Calculated properties

| Crystal | Symmetry | Method | Result |
|---|---|---|---|
| InAg6Sr12 | Im-3 | r2SCAN | states at the Fermi level per eV per atom of its element (Sr 4d) 0.76; states at the Fermi level per eV per atom of its element (Ag 4d) 0.021; states at the Fermi level per eV per atom of its element (In 5s) 0.005; states at the Fermi level per eV per atom of its element (In 5p) 1.17 |
| Sc4PdCu2Ga | R-3m | r2SCAN | volume 17.7 Å³ per atom |
| UCaRb2Se4 | P2/m | HSE06 | theoretical band gap 2.25 eV |
| AsI3F6 | P-1 | r2SCAN+rVV10 | formation energy -1.61 eV per atom |
| RbTl2UCl6 | R3 | r2SCAN+U | other spins edge below the valence band top 2.56 eV; other spins edge above the conduction band bottom 0.04 eV |
| NiMg5O6 | C2/m | r2SCAN+U | hole mass (at 5° from a) 5.1 m_e; hole mass (along b) 5.8 m_e; hole mass (at 5° from the normal to the ab plane) 23 m_e |
| K2RhAgH6 | P-3m1 | HSE06 | theoretical least direct gap 3.17 eV; theoretical band gap with spin-orbit coupling 3.13 eV |
| CoSrO3 | R-3m | r2SCAN+U | formation energy -1.86 eV per atom |